Calculated properties

At the rev-vdW-DF2 level, dissociation of adsorbed SiICH3 into adsorbed CH3 and SiI on the (110) surface of tetragonal MoSi2, Mo/Si-terminated shows a dTS(C-Si), breaking bond of 2.65 angstrom, a magnitude of the TS imaginary frequency with the slab atoms held fixed of 572 cm⁻¹, a net QTAIM charge on the adsorbate in the transition state of -0.36 e and a ΔZPE‡ (forward) of -0.09 eV.